Compound	Case	Method	Remark	IR intensity per cell with the field normal to the surface [km/mol]
hydroxylated (101) face of α-cristobalite SiO2 with 4.9 OH nm⁻² present as single silanols	band of the antisymmetric N-C stretch of CH2 bonded to C and N (mixed with the rock of CH3 bonded to C; rock of CH2 bonded to C and N; one mode per cell) at the reacting site after the step O-SiMe3* + SiH2(NEt2)2 → O-SiH2(NEt2)* + SiMe3(NEt2) (earlier: SiMe3(NMe2) binds at O-H and loses NMe2 as HNMe2), 1.6 nm² cell	r2SCAN+rVV10	not checked against measurements; the product may have lower forms	19